Calculated properties

formula; case; theory; remark; removal energy (at the easiest site found, with any ligands taken from the surface) [eV]
initially bare c-TaN(100), with 1.3 N per nm² each exchanged for 2 O; removal of one surface atom as Ta(g), in-plane supercell area: 0.77 nm2; RPBE//r²SCAN+rVV10; "not checked against measurements; a rebuilt layer, which a real surface needn't reach; an upper bound; r2SCAN+rVV10's magnetism here may be an artefact; the starting surface has a lower form"; 11.61
initially clean TiO2-ended tetragonal SrTiO3(001) slab in which 2.5 O nm⁻² have each been replaced by 2 Br; removal of one surface atom as SrBr2(g), in-plane supercell area: 1.21 nm2; RPBE//r²SCAN+rVV10; "not checked against measurements; a rebuilt layer, which a real surface needn't reach; an upper bound"; 1.51
4H-SiC(000-1)–H (one H per topmost C) after F substitution at 12.2 sites per nm²; removal of one surface atom as SiF4(g), in-plane supercell area: 0.98 nm2; RPBE//r²SCAN+rVV10; "not checked against measurements; a rebuilt layer, which a real surface needn't reach; an upper bound; its electronic state is in doubt; on the hexagonally stacked one of this polytype's two terraces"; 7.10
initially bare InP(110), after adsorbing 12.2 O per nm²; removal of one surface atom as PO(g), 1.47 nm² cell; RPBE//r²SCAN+rVV10; "not checked against measurements; a rebuilt layer, which a real surface needn't reach; an upper bound"; 5.53
rearranged form of bare C54-TiSi2(001), after adsorbing 11.5 I per nm²; removal of one surface atom as SiI4(g), 1.57 nm² cell; r²SCAN+rVV10; "not checked against measurements; a rebuilt layer, which a real surface needn't reach; an upper bound; r2SCAN+rVV10's magnetism here may be an artefact"; 1.09
initially bare In0.5Ga0.5As(110), after adsorbing 5.5 Cl per nm²; removal of one surface atom as GaCl3(g), 1.46 nm² cell; r²SCAN+rVV10; "not checked against measurements; a rebuilt layer, which a real surface needn't reach; an upper bound; the alloy is an ordered stand-in"; 2.58
hydroxylated monoclinic ZrO2(001) with a bridging OH coverage of 7.5 per nm², in which 7.5 OH per nm² have been replaced by Br; removal of one surface atom as ZrBr4(g), in-plane supercell area: 1.07 nm2; RPBE//r²SCAN+rVV10; "not checked against measurements; an upper bound"; -0.98
initially bare Ru(10-10), after adsorbing 6.5 Cl per nm²; removal of one surface atom as Ru(g), 0.92 nm² cell; r²SCAN+rVV10; "not checked against measurements; an upper bound; its electronic state is in doubt; r2SCAN+rVV10's magnetism here may be an artefact"; 7.57
initially bare ZrN(100), after replacing 4.8 N per nm² by 3 Cl each; removal of one surface atom as ZrCl4(g), 0.84 nm² cell; RPBE//r²SCAN+rVV10; "not checked against measurements; a rebuilt layer, which a real surface needn't reach; an upper bound"; -0.55
initially bare rutile TiO2(110), after adsorbing 7.8 HBr per nm²; removal of one surface atom as H2O(g), 1.15 nm² cell; RPBE//r²SCAN+rVV10; "not checked against measurements; a rebuilt layer, which a real surface needn't reach; an upper bound; sensitive to the slab's thickness"; 0.29
W(110) precovered with 0.5 ML O in threefold hollow sites (2×1), with 7.1 Cl/nm² then adsorbed; removal of one surface atom as WOCl4(g), in-plane supercell area: 1.13 nm2; rev-vdW-DF2//r²SCAN+rVV10; "not checked against measurements; a rebuilt layer, which a real surface needn't reach; an upper bound"; 5.14
amorphous Si3N4 model with F and NH, rearranged, after 5.2 HF per square nanometre have adsorbed; removal of one surface atom as NH3(g), in-plane supercell area: 1.16 nm2; RPBE//r²SCAN+rVV10; "not checked against measurements; a rebuilt layer, which a real surface needn't reach; an upper bound; one patch of a glass that a learned potential made"; 0.46
initially bare Pd(111), after adsorbing 1.3 Cl per nm²; removal of one surface atom as Pd(g), 0.79 nm² cell; rev-vdW-DF2//r²SCAN+rVV10; "not checked against measurements; an upper bound; its electronic state is in doubt; r2SCAN+rVV10's magnetism here may be an artefact"; 4.86
F-covered HfN(100) at a coverage of 7.4 F atoms/nm², starting from the clean surface; removal of one surface atom as HfF4(g), in-plane supercell area: 0.81 nm2; rev-vdW-DF2//r²SCAN+rVV10; "not checked against measurements; an upper bound; r2SCAN+rVV10's magnetism here may be an artefact"; 4.27
Cl/Ta(110) with 4.3 Cl atoms nm⁻² adsorbed on the originally clean surface; removal of one surface atom as Ta(g), in-plane supercell area: 0.92 nm2; r²SCAN+rVV10; "not checked against measurements; an upper bound"; 9.54
rearranged, fluorinated (10-10) surface of wurtzite ZnO with fluorine on it, after adsorbing 4.5 molecules of HF per square nanometer; removal of one surface atom as H2O(g), in-plane supercell area: 1.34 nm2; rev-vdW-DF2//r²SCAN+rVV10; "not checked against measurements; a rebuilt layer, which a real surface needn't reach; an upper bound"; 1.70
α-Al2O3(1-102) following HF adsorption on the bare surface to θ = 6.6 nm⁻²; removal of one surface atom as AlF3(g), in-plane supercell area: 1.22 nm2; RPBE//r²SCAN+rVV10; "not checked against measurements; an upper bound"; 3.12
hexagonal La2O3(0001), initially bare, with 1.7 O per nm² each replaced by 2 Br; removal of one surface atom as LaBr3(g), in-plane supercell area: 1.20 nm2; RPBE//r²SCAN+rVV10; "not checked against measurements; an upper bound"; 3.53
SnO2(110) (rutile, initially clean) following 1:2 O-to-Br exchange of 2.3 O/nm²; removal of one surface atom as SnBr4(g), in-plane supercell area: 1.29 nm2; rev-vdW-DF2//r²SCAN+rVV10; "not checked against measurements; an upper bound; sensitive to the slab's thickness"; 7.13
diamond(100)-(2×1), with one H on each dimer atom, after adsorbing 7.9 O per nm²; removal of one surface atom as CO2(g), 1.01 nm² cell; RPBE//r²SCAN+rVV10; "not checked against measurements; an upper bound"; 1.17
GaN (10-10) slab with every top Ga bonded to one OH and every top N to one H, plus 8.1 adsorbed HF per nm²; removal of one surface atom as GaF3(g), in-plane supercell area: 0.99 nm2; rev-vdW-DF2//r²SCAN+rVV10; "not checked against measurements; a rebuilt layer, which a real surface needn't reach; an upper bound"; 3.93
initially bare Cu2O(111), after replacing 0.8 O per nm² by 2 Cl each; removal of one surface atom as CuCl(g), 1.24 nm² cell; r²SCAN+rVV10; "not checked against measurements; a rebuilt layer, which a real surface needn't reach; an upper bound; its electronic state is in doubt"; 3.68
initially bare GaAs(110), after adsorbing 13.3 F per nm²; removal of one surface atom as GaF(g), 1.35 nm² cell; r²SCAN+rVV10; "not checked against measurements; a rebuilt layer, which a real surface needn't reach; an upper bound"; 4.68
Ge(110), with one H on each top Ge atom, after replacing 6.6 H per nm² by Cl; removal of one surface atom as GeCl2(g), 1.36 nm² cell; rev-vdW-DF2//r²SCAN+rVV10; "not checked against measurements; an upper bound"; 1.72
O/Ir(100) with 27.2 O atoms nm⁻² adsorbed on the originally clean surface; removal of one surface atom as IrO2(g), in-plane supercell area: 1.18 nm2; r²SCAN+rVV10; "not checked against measurements; a rebuilt layer, which a real surface needn't reach; an upper bound"; 5.89
NbN (100) surface, no adsorbates; removal of one surface atom as Nb(g), in-plane supercell area: 0.78 nm2; r²SCAN+rVV10; "not checked against measurements; an upper bound"; 8.64
initially bare Si(111)-(2×2) adatom–rest-atom surface after adsorption of 3.9 HBr per nm²; removal of one surface atom as SiBr4(g), in-plane supercell area: 1.53 nm2; RPBE//r²SCAN+rVV10; "not checked against measurements; a rebuilt layer, which a real surface needn't reach; an upper bound"; 3.17